Calculated properties

Within DFT (PBEsol), CaMgAg5 (I-4m2) is found to have a ΔHf of -0.2 eV atom⁻¹.

Within HSE06 hybrid DFT, Mo2Ir5Pt (Amm2) (remark: doubtful: it includes the strain energy of another functional's geometry) is found to have a ΔHf of -0.3 eV atom⁻¹.

CdGa2SiAs4 (I-42m) was studied in WC, where its ΔHf equals -0.2 eV atom⁻¹.

A two-dimensional (2D) nanosheet of TaSn3S2Se6 (P2/m) (layer number N = 1) was studied in HSE06+D3(BJ) (remark: doubtful: it includes the strain energy of another functional's geometry), where its ΔHf equals -0.4 eV atom⁻¹.

Within r2SCAN meta-GGA, Sr4Mg4GaSiSn2 (Pm) is found to have a ΔHf of -0.5 eV atom⁻¹.

alpha-triniobium octabromide was studied in rVV10, where its ΔHf equals -1.2 eV atom⁻¹.

Within vdW-DF2, Sc2Pd4Zn3 (C2/m) (remark: doubtful: it includes the strain energy of another functional's geometry) is found to have a ΔHf of -0.7 eV atom⁻¹.

PdNi2Au3Sn6 (P-3m1) was studied in PET-OMat-S (machine-learned potential), where its ΔHf equals -0.3 eV atom⁻¹.

Within DFT (PBEsol), Nb3Co4Ge4 (Immm) is found to have a ΔHf of -0.4 eV atom⁻¹.

NbMoSi (Pnma) was studied in HSE06 hybrid DFT (remark: doubtful: it includes the strain energy of another functional's geometry), where its ΔHf equals -0.6 eV atom⁻¹.

NbW5Ga2 (P-4m2) was studied in LAK (remark: doubtful: it includes the strain energy of another functional's geometry), where its ΔHf equals 0.0 eV atom⁻¹.

Within DFT (PBEsol), TaWB (P4/mbm) is found to have a ΔHf of -0.5 eV atom⁻¹.

Cs3AgO (P6_3/mmc) was studied in vdW-DF-cx, where its ΔHf equals -0.8 eV atom⁻¹.

CaMgYZn (P4mm) was studied in r2SCAN meta-GGA, where its ΔHf equals -0.2 eV atom⁻¹.

HfNbCSn (P-3m1) was studied in r2SCAN+SOC (remark: doubtful: it includes the strain energy of another functional's geometry), where its ΔHf equals -0.7 eV atom⁻¹.

MgCd2ZnSe4 (P3m1) was studied in SevenNet-l3i5 (machine-learned potential), where its ΔHf equals -0.8 eV atom⁻¹.